According to HSEsol, Cs2AgCl4 [Cmmm] has a calculated VBM–CBM gap of 0.44 eV.